| crystal | symmetry | functional | states at the Fermi level [per eV per atom] |
|---|---|---|---|
| MgRhZn2 | P4/mmm | r2SCAN | 0.45 |
| Ca₃Rh₇B₂ | R3̄m | r2SCAN | 0.62 |